{"formula": "δ3-MoN", "xc": "GGA-PBE", "density of states within about 0.4 eV of the Fermi energy [states/eV per atom]": 0.407}
{"formula": "CuSbCl2I2", "sg": "P3m1", "case": "at 3 GPa", "xc": "PBE+D3(BJ)", "cell volume per atom [Å³ per atom]": 25}
{"formula": "SnBi2Se2Te2", "sg": "R3m", "xc": "SevenNet-l3i5 (machine-learned potential)", "remark": "doubtful: it includes the strain energy of another functional's geometry", "enthalpy of formation [eV per atom]": -0.3}
{"formula": "orthorhombic W2SSe3", "sg": "Pmn2_1, orthorhombic", "xc": "rev-vdW-DF2", "cell volume per atom [Å³ per atom]": 20}